reaction of TiCl4 with PH3 to form Ti(PH2)Cl3 and HCl in the gas phase by ωB97X-D3(BJ) → Ti-P distance (new bond in the first product) 2.38 Å, Ti-P Mayer bond order (new bond in the first product) 1.14, Hirshfeld charge on the Ti in the first product 0.38 e, H-Cl distance (new bond in the second product) 1.28 Å, H-Cl Mayer bond order (new bond in the second product) 0.99